Formula; Case; Theory; Remark; Result
amorphous Si₃N₄ surface with 4.3 NH₂ nm⁻² and 4.3 NH nm⁻²; "reaction [C8H17O3P]H* + HfCl4 → [C8H17O3P]HfCl3* + HCl at a full inhibitor layer of octylphosphonic acid (bound by OctPO3H2 + NH2* → PC8H18O3* + NH3; 4.3 per nm²), less one molecule per cell,, 1.16 nm² cell, gas at 10 Pa"; transition-state theory on HSE06-D3(BJ)//r2SCAN+rVV10; "not checked against measurements; from a constrained structure, not a true saddle; its edge-sharing tetrahedra may be unusually reactive; one patch of a glass that a learned potential made; the reference layer relaxed to a lower form; the slab has a lower form; the top may be a constrained point on the way into the layer; with estimated vibrations"; "Arrhenius activation energy at 250 °C, relative to the adsorbed state 0.16 eV; log10(k/s⁻¹) from the adsorbed state at 250 °C 10.5; log10 of the reactive sticking coefficient at 250 °C -3.0"
OH-terminated amorphous HfO₂ (6.7 OH nm⁻²); reaction O-H* + B2H6 → O-B2H5* + H2, 1.19 nm² cell, gas at 10 Pa; transition-state theory on optB88-vdW//r2SCAN+rVV10; "r2SCAN+rVV10 missed its lab check on sticking probabilities; a lower path may exist; one patch of a glass that a learned potential made; other bonds change too"; "Arrhenius activation energy at 250 °C, relative to the adsorbed state 0.68 eV; log10(k/s⁻¹) from the adsorbed state at 250 °C 4.3; log10(k_−1/s⁻¹) for the reverse step at 250 °C 1.5; log10 of the reactive sticking coefficient at 250 °C -6.1"
bare TiN(100) surface; "reaction GaMe3 → C3H8Ga* + H* (by C-H scission, on the surface's metal atoms; GaMe3 = trimethylgallium) at a full inhibitor layer of aniline (bound by aniline → C6H6N* + ½ H2; 4.5 per nm²), 1.78 nm² cell, gas at 10 Pa"; transition-state theory on r2SCAN+rVV10; "not checked against measurements; from a constrained structure, not a true saddle; with estimated vibrations"; "Arrhenius activation energy at 250 °C, relative to the adsorbed state 1.78 eV; log10 of the pre-exponential factor for the reaction from the adsorbed state in s⁻¹ at 250 °C 10.0; log10(k/s⁻¹) from the adsorbed state at 250 °C -7.1; log10 of the reactive sticking coefficient at 250 °C -19.6"
OH-terminated amorphous SiO₂ (4.1 OH nm⁻²); "reaction O-H* + HfCl4 → O-HfCl3* + HCl at a full inhibitor layer of (tert-butyl)(dimethylamino)dimethylsilane (bound by SiMe2(tBu)(NMe2) + H* → SiC6H15* + C2H7N; 2.1 per nm²), 1.45 nm² cell, gas at 10 Pa"; transition-state theory on r2SCAN+rVV10; "not checked against measurements; one patch of a glass that a learned potential made; the slab has a lower form; with estimated vibrations"; "Arrhenius activation energy at 250 °C, relative to the adsorbed state 0.82 eV; log10 of the pre-exponential factor for the reaction from the adsorbed state in s⁻¹ at 250 °C 13.1; log10(k/s⁻¹) from the adsorbed state at 250 °C 5.2; log10(k_−1/s⁻¹) for the reverse step at 250 °C 11.3; log10 of the reactive sticking coefficient at 250 °C -5.0"
OH-terminated amorphous Al₂O₃ (7.2 OH nm⁻²); "reaction O-H* + MoO2Cl2 → O-MoO2Cl* + HCl at a full inhibitor layer of (dimethylamino)dimethyl(3,3,3-trifluoropropyl)silane (bound by SiMe2(C2H4CF3)(NMe2) + H* → SiC5H10F3* + C2H7N; 1.8 per nm²), less one molecule per cell,, 1.11 nm² cell, gas at 10 Pa"; transition-state theory on HSE06-D3(BJ)//r2SCAN+rVV10; "not checked against measurements; one patch of a glass that a learned potential made; the slab has a lower form; with estimated vibrations"; "Arrhenius activation energy at 400 °C, relative to the adsorbed state 0.88 eV; log10(k/s⁻¹) from the adsorbed state at 400 °C 6.6; log10(k_−1/s⁻¹) for the reverse step at 400 °C 10.6; log10 of the reactive sticking coefficient at 400 °C -0.1"
amorphous WO3 with 4.1 OH per nm² (a model of tungsten's native oxide), carrying the product of Ru(PhEt)(Et-chd) → Ru(PhEt)* + Et-chd; reaction Ru(PhEt)* + H2 → Ru(H2)* + PhEt, 1.46 nm² cell, gas at 10 Pa; transition-state theory on r2SCAN+rVV10; "not checked against measurements; a lower path may exist; a spin crossing wasn't calculated; one patch of a glass that a learned potential made; the precursor's own reaction is doubtful; the products lie above the transition state; the saddle covers only an earlier part of the step"; "Arrhenius activation energy at 250 °C, relative to the adsorbed state 0.55 eV; log10 of the pre-exponential factor for the reaction from the adsorbed state in s⁻¹ at 250 °C 12.5; log10(k/s⁻¹) from the adsorbed state at 250 °C 7.2; log10 of the reactive sticking coefficient at 250 °C -18.0"
Si0.5Ge0.5(100)-(2×1), with one H on each dimer atom; reaction Si-H* + RuO4 → Si-(RuO4·H)*, 1.22 nm² cell, gas at 10 Pa; transition-state theory on optB88-vdW//r2SCAN+rVV10; "r2SCAN+rVV10 missed its lab check on sticking probabilities; a lower, reacted state exists; one random arrangement of the alloy"; "Arrhenius activation energy at 250 °C, relative to the adsorbed state 0.03 eV; log10(k/s⁻¹) from the adsorbed state at 250 °C 12.1; log10(k_−1/s⁻¹) for the reverse step at 250 °C -7.6; log10 of the reactive sticking coefficient at 250 °C -0.1"
bare Cu(111) slab; "reaction [C4H9S]* + HfCp(OMe)3 → OMe* + [C4H9S]Hf(C5H5)(OMe)2 (HfCp(OMe)3 = (cyclopentadienyl)trimethoxohafnium) at a full inhibitor layer of butanethiol (bound by BuSH → C4H9S* + ½ H2; 6.1 per nm²), 1.48 nm² cell, gas at 10 Pa"; transition-state theory on r2SCAN+rVV10; "not checked against measurements; a surface atom is drawn up, over an unknown barrier; an inhibitor lifts off the surface, over an unknown barrier; from a constrained structure, not a true saddle; with estimated vibrations"; "Arrhenius activation energy at 250 °C, relative to the adsorbed state 3.98 eV; log10 of the pre-exponential factor for the reaction from the adsorbed state in s⁻¹ at 250 °C 10.5; log10(k/s⁻¹) from the adsorbed state at 250 °C -27.9; log10 of the reactive sticking coefficient at 250 °C -43.2"
bare Ru(0001) slab; "reaction Ru(tmm)(CO)3 → Ru(tmm)(CO)2* + CO* (Ru(tmm)(CO)3 = tricarbonyl(trimethylenemethane)ruthenium) at a full inhibitor layer of pinacolborane (bound by HBpin → BC6H12O2* + ½ H2; 2.5 per nm²), less one molecule per cell,, 1.57 nm² cell, gas at 10 Pa"; transition-state theory on r2SCAN+rVV10; "not checked against measurements; from a constrained structure, not a true saddle; with estimated vibrations"; "Arrhenius activation energy at 250 °C, relative to the adsorbed state 0.05 eV; log10 of the pre-exponential factor for the reaction from the adsorbed state in s⁻¹ at 250 °C 13.1; log10(k/s⁻¹) from the adsorbed state at 250 °C 12.6; log10(k_−1/s⁻¹) for the reverse step at 250 °C 11.4; log10(forward TOF / s⁻¹) at 250 °C, without the back reaction 4.2"
bare W(110) slab; "reaction [C6H5N]H* + Zr(NMe2)4 → [C6H5N]Zr(NMe2)3* + HNMe2 (Zr(NMe2)4 = tetrakis(dimethylamido)zirconium) at a full inhibitor layer of aniline (bound by aniline → C6H6N* + ½ H2; 2.7 per nm²), 1.48 nm² cell, gas at 10 Pa"; transition-state theory on r2SCAN+rVV10; "not checked against measurements; with estimated vibrations"; "Arrhenius activation energy at 250 °C, relative to the adsorbed state 0.68 eV; log10 of the pre-exponential factor for the reaction from the adsorbed state in s⁻¹ at 250 °C 8.0; log10(k/s⁻¹) from the adsorbed state at 250 °C 1.4; log10(k_−1/s⁻¹) for the reverse step at 250 °C 3.5; log10 of the reactive sticking coefficient at 250 °C -8.9"
bare Mo(110); "reaction Mo(CO)6 → Mo(CO)5* + CO* at a full inhibitor layer of octylphosphonic acid (bound by OctPO3H2 → PC8H18O3* + ½ H2; 5.9 per nm²), less one molecule per cell,, 1.54 nm² cell, gas at 10 Pa"; transition-state theory on optB88-vdW//r2SCAN+rVV10; "not checked against measurements; from a constrained structure, not a true saddle; other bonds change too; the inhibitors move aside, over an unknown barrier; the reference layer relaxed to a lower form; the top may be a constrained point on the way into the layer; with estimated vibrations"; "Arrhenius activation energy at 250 °C, relative to the adsorbed state 4.88 eV; log10(k/s⁻¹) from the adsorbed state at 250 °C -38.0; log10 of the reactive sticking coefficient at 250 °C -48.1"
amorphous MoO₃, OH coverage 4.1 nm⁻² (native MoOx model); reaction Mo(PhEt)2 → Mo(PhEt)* + PhEt (Mo(PhEt)2 = bis(ethylbenzene)molybdenum), 1.46 nm² cell, gas at 10 Pa; transition-state theory on optB88-vdW//r2SCAN+rVV10; "r2SCAN+rVV10 missed its lab check on sticking probabilities; a lower path may exist; an upper limit; from a constrained structure, not a true saddle; one patch of a glass that a learned potential made; with estimated vibrations"; "Arrhenius activation energy at 250 °C, relative to the adsorbed state 0.82 eV; log10(k/s⁻¹) from the adsorbed state at 250 °C 4.7; log10 of the reactive sticking coefficient at 250 °C 0.0"
w-CoO(0001) with a bridging OH density of 5.7 × 10¹⁴ cm⁻² (Co native oxide model); "reaction [C4H9O3P]H* + MoCl5 → [C4H9O3P]MoCl4* + HCl at a full inhibitor layer of butylphosphonic acid (bound by BuPO3H2 → PC4H10O3* + H*; 2.8 per nm²), 1.40 nm² cell, gas at 10 Pa"; transition-state theory on rev-vdW-DF2//r2SCAN+rVV10; "not checked against measurements; an unconfirmed saddle; its electronic state is in doubt; this method nearly closes the oxide's gap; with estimated vibrations"; "Arrhenius activation energy at 400 °C, relative to the adsorbed state 0.64 eV; log10(k/s⁻¹) from the adsorbed state at 400 °C 8.4; log10 of the reactive sticking coefficient at 400 °C 0.0"
bare Rh(111) slab; "reaction [C6H6N]* + Ru(tmm)(CO)3 → [C6H6N]Ru(tmm)(CO)2* + CO (Ru(tmm)(CO)3 = tricarbonyl(trimethylenemethane)ruthenium) at a full inhibitor layer of aniline (bound by aniline → C6H6N* + ½ H2; 3.0 per nm²), less one molecule per cell,, 0.99 nm² cell, gas at 10 Pa"; transition-state theory on r2SCAN+rVV10; "not checked against measurements; from a constrained structure, not a true saddle; r2SCAN+rVV10's magnetism here may be an artefact; with estimated vibrations"; "Arrhenius activation energy at 250 °C, relative to the adsorbed state 0.22 eV; log10 of the pre-exponential factor for the reaction from the adsorbed state in s⁻¹ at 250 °C 11.3; log10(k/s⁻¹) from the adsorbed state at 250 °C 9.2; log10(k_−1/s⁻¹) for the reverse step at 250 °C 1.1; log10(forward TOF / s⁻¹) at 250 °C, without the back reaction 2.8"